Simulation summary

r2SCAN run on tetragonal Pt6Zn2N (space group P4/mmm, #123), at the lattice parameters of Ni6Zn2N finished: density of states N(E) averaged over approximately E_F ± 0.2 eV = 0.302 states/eV per atom
SOGGA run on orthorhombic Nb2ZrC3 (space group Immm, #71) finished: density of states N(E) averaged over approximately E_F ± 0.2 eV = 0.316 states/eV per atom
r2SCAN run on hexagonal ZnSn (space group P-6m2, #187) finished: density of states N(E) averaged over approximately E_F ± 0.2 eV = 0.430 states/eV per atom, average Fermi velocity = 13.48 10⁵ m/s, direction-averaged ω_p = 10.40 eV, in-plane Drude plasma frequency = 10.63 eV, ħω_p,c = 9.943 eV, orientation-averaged ρλ product = 6.840 10⁻¹⁶ Ω m²
PBEsol+SOC run on tetragonal Rh2CuAl (space group I4/mmm, #139), at the lattice parameters of Pt2CuAl finished: density of states N(E) averaged over approximately E_F ± 0.2 eV = 1.069 states/eV per atom
PBEsol run on Mn2Fe3 (space group Fmmm), at 12 GPa finished: density of states N(E) averaged over approximately E_F ± 0.2 eV = 1.326 states/eV per atom, spin polarisation in the vicinity of the Fermi level = 39.61 %, maximum atom-resolved spin moment = 2.142 μ_B
HISS run on HfPdAgGa (space group F-43m), on the lattice of HfPdCuGa finished: density of states N(E) averaged over approximately E_F ± 0.2 eV = 0.234 states/eV per atom, average Fermi velocity = 7.141 10⁵ m/s
PBEsol run on tetragonal W5Nb3 (space group P-4m2, #115), at the lattice parameters of W5Mo3 (remark: doubtful) finished: density of states N(E) averaged over approximately E_F ± 0.2 eV = 0.771 states/eV per atom
PBEsol run on BaSr (space group Pm-3m) finished: density of states N(E) averaged over approximately E_F ± 0.2 eV = 1.364 states/eV per atom, average Fermi velocity = 2.731 10⁵ m/s, direction-averaged ω_p = 2.524 eV, orientation-averaged ρλ product = 30.07 10⁻¹⁶ Ω m²